{"compound": "bare AlN(10-10)", "system": "C atom (bonded to 2 F and C) of intact adsorbed hexafluorobutadiene, coverage 1.08 per nm²", "method": "r2SCAN+rVV10", "remark": "at best metastable, as a reacted form is lower", "length of the shortest carbon–fluorine bond [Å]": 1.30, "maximum C–F bond length [Å]": 1.31, "internuclear distance of the carbon-carbon bond [Å]": 1.33, "height z (z = 0 at the top heavy atom of the adsorbate-free surface) [Å]": 3.4}